{"compound": "Cs₂LiSb", "space_group": "No. 63", "method": "r2SCAN meta-GGA", "lattice constant a [Å]": 11.74, "lattice constant b [Å]": 8.850, "lattice constant c [Å]": 6.783, "density [g/cm³]": 3.719, "mean distance to the nearest neighbour [Å]": 3.295, "mean distance from Cs to its 15 nearest neighbours [Å]": 4.271}